| compound | symmetry | method | calculated electronic band gap [eV] |
|---|---|---|---|
| Na3VAs2Cl2 | Fmm2, No. 42 | PBE | 0.5 |